First-principles data

## Mo4AlRuN2 (P-6m2), -1% axial strain in the [11-20] direction
MACE-MPA-0 (machine-learned potential) results
energy relative to the unstrained cell: 0.994 meV/atom
uniaxial stress, positive in tension: -2.576 GPa

## Fe2WCSn (P4/mmm), (001) biaxial strain, ε = -2%
PET-OMat-S (machine-learned potential) results
energy relative to the unstrained cell: 11.49 meV/atom
mean in-plane stress, positive in tension: -7.023 GPa